Computed values

With DFT (r2SCAN), we obtain for Zr2Si3 (space group Pmmn, no. 59) a rigidity modulus of 99 GPa and an elastic modulus of 238 GPa.

Calculations on AgHgCdInS4 (space group Pc, no. 7) with r2SCAN+rVV10 yield a rigidity modulus of 14 GPa and an elastic modulus of 39 GPa.

With DFT (r2SCAN), we obtain for Li2MoSiN4 (space group I-4, no. 82) a rigidity modulus of 63 GPa and an elastic modulus of 154 GPa.

With r2SCAN+rVV10, we obtain for W3O5(PO4)2 (space group P-1, no. 2) a rigidity modulus of 66 GPa and an elastic modulus of 156 GPa.

With DFT (r2SCAN), we obtain for SrCu9Au4 (space group P-31m, no. 162) a rigidity modulus of 21 GPa and an elastic modulus of 59 GPa.

With r2SCAN+rVV10, we obtain for OsW2Te4 (space group P1) a rigidity modulus of 29 GPa and an elastic modulus of 72 GPa.

Calculations on LiDy2NbO6 (space group R3) with DFT (r2SCAN) yield a rigidity modulus of 50 GPa and an elastic modulus of 118 GPa.

Calculations on SrCaPt2Cd (space group Pnma, no. 62) with DFT (r2SCAN) yield a rigidity modulus of 25 GPa and an elastic modulus of 66 GPa.